First-principles data

We ran transition-state theory on HSE06-D3(BJ)//r2SCAN+rVV10 on the etch step CH2F2(g) → CH2F (on 1 O and 1 Ti) + F (on 1 Ti) (CH2F2 breaking its C-F bond) on pristine anatase TiO₂(101) (1.16 nm² cell) (remark: not checked against measurements) and found that its log₁₀ of the barrier-crossing rate (s⁻¹ per free site) from the gas phase at 25 °C and 1 Torr is -15.9, its log₁₀ of the barrier-crossing rate (s⁻¹ per free site) from the gas phase at 250 °C and 1 Torr is -8.4, its log₁₀ of the barrier-crossing rate (s⁻¹ per free site) from the gas phase at 600 °C and 1 Torr is -4.2, its common logarithm of the rate coefficient in s⁻¹ for crossing the barrier from the adsorbed state at 25 °C is -13.2, its common logarithm of the rate coefficient in s⁻¹ for crossing the barrier from the adsorbed state at 250 °C is -2.5 and its common logarithm of the rate coefficient in s⁻¹ for crossing the barrier from the adsorbed state at 600 °C is 3.3.